barium yttrium tantalum oxide Ba2YTaO6 (space group #87), n-type conduction; HSE06 with spin–orbit coupling; S (300 K, doping 1e+18 cm⁻³): -540 μV/K; S (300 K, doping 1e+19 cm⁻³): -347 μV/K; S (300 K, doping 1e+20 cm⁻³): -181 μV/K; S (300 K, doping 1e+21 cm⁻³): -71 μV/K
perovskite GdGaO3; PBEsol; max. polar LO freq.: 623 cm^-1